First-principles data

rev-vdW-DF2//r2SCAN+rVV10 gives MoO2Cl2 adsorbed on a full inhibitor layer of (dimethylamino)trimethylsilane (bound by SiMe3(NMe2) → SiC4H12N* + CH3*; 0.9 per nm²) on Al2O3 (amorphous, bare surface) (1.11 nm² cell) (remark: not checked against measurements; includes a rearrangement of the surface; one patch of a glass that a learned potential made) a molecular adsorption energy (negative if bound) of -1.52 eV.
r2SCAN+rVV10//rev-vdW-DF2 gives the dissociation of adsorbed MoOCl4 into adsorbed MoCl4 and O on Mo-covered, Si-terminated tetragonal MoSi2(112) (19.4 Mo nm⁻²) (1.24 nm² cell) (remark: the same calculation in rev-vdW-DF2 missed its lab check on clean surfaces' barriers; the barrier may be far too high, as the path may not begin at the reactant's lowest pose; the surface itself rearranges; the layer rearranges into a lower form than its reference; only an estimate, as no saddle converged) a transition-state energy relative to the gas-phase reactant of -8.10 eV.